At the rev-vdW-DF2//r2SCAN+rVV10 level, 4H-SiC(000-1), with one H on each top C atom, after replacing 3.1 H per nm² by Br (0.98 nm² cell) (remark: on the hexagonally stacked one of this polytype's two terraces; r2SCAN+rVV10 missed its lab check on level shifts) shows a shift of the vacuum level from the unmodified surface (against the potential deep in the slab) of 1.09 eV. According to r2SCAN+rVV10, the Si(111) surface with every top-layer Si capped by one OH, after 7.8 OH per nm² are exchanged for F (1.15 nm² cell) (remark: this method missed its lab check on level shifts) has a shift of the vacuum level from the unmodified surface (against the potential deep in the slab) of 2.27 eV. According to HSE06//r2SCAN+rVV10, a rearranged form of amorphous SiO2 with free OH, after adsorbing 5.5 HCl per nm² (1.45 nm² cell) (remark: a rebuilt layer, which a real surface needn't reach; one patch of a glass that a learned potential made) has a shift of the vacuum level from the unmodified surface (against the potential deep in the slab) of 0.78 eV. At the HSE06//r2SCAN+rVV10 level, hydroxylated tetragonal SrTiO₃(001) (SrO termination, reconstructed) with Sr-Sr bridging OH and lattice OH, after adsorbing 0.8 HF per nm² (1.21 nm² cell) (remark: a rebuilt layer, which a real surface needn't reach) shows a shift of the vacuum level from the unmodified surface (against the potential deep in the slab) of 0.08 eV. At the rev-vdW-DF2//r2SCAN+rVV10 level, β-Si3N4(10-10) with 4.5 NH2 and 4.5 NH per nm², after adsorbing 4.5 HCl per nm² (1.32 nm² cell) shows a shift of the vacuum level from the unmodified surface (against the potential deep in the slab) of 1.03 eV. According to r2SCAN+rVV10, initially bare monoclinic WO3(001), after adsorbing 3.7 HF per nm² (1.08 nm² cell) has a shift of the vacuum level from the unmodified surface (against the potential deep in the slab) of 0.09 eV. According to HSE06//r2SCAN+rVV10, S-substituted MgO(100) (8.5 O per nm² replaced, starting from the bare surface) (1.41 nm² cell) (remark: a rebuilt layer, which a real surface needn't reach) has a shift of the vacuum level from the unmodified surface (against the potential deep in the slab) of 1.52 eV. At the r2SCAN+rVV10 level, initially bare α-Al2O3(1-102), after replacing 6.6 O per nm² by 2 Cl each (1.22 nm² cell) (remark: a rebuilt layer, which a real surface needn't reach) shows a shift of the vacuum level from the unmodified surface (against the potential deep in the slab) of 2.34 eV. According to rev-vdW-DF2//r2SCAN+rVV10, GaN(10-10) terminated by one OH per top Ga and one H per top N, loaded with 8.1 HCl/nm² (0.99 nm² cell) (remark: a rebuilt layer, which a real surface needn't reach) has a shift of the vacuum level from the unmodified surface (against the potential deep in the slab) of 1.70 eV. At the r2SCAN+rVV10 level, Ge(110), with one H on each top Ge atom, after adsorbing 0.7 O per nm² (1.36 nm² cell) (remark: this method missed its lab check on level shifts) shows a shift of the vacuum level from the unmodified surface (against the potential deep in the slab) of 0.16 eV. According to HSE06//r2SCAN+rVV10, bare hexagonal La₂O₃(0001) after exchange of 3.3 O/nm², each for 2 Br (1.20 nm² cell) (remark: a rebuilt layer, which a real surface needn't reach) has a shift of the vacuum level from the unmodified surface (against the potential deep in the slab) of 1.80 eV. At the RPBE//r2SCAN+rVV10 level, HCl/GeO₂(110) (rutile, 2.8 molecules nm⁻² adsorbed on the clean surface) (1.07 nm² cell) (remark: sensitive to the slab's thickness) shows a shift of the vacuum level from the unmodified surface (against the potential deep in the slab) of -0.17 eV.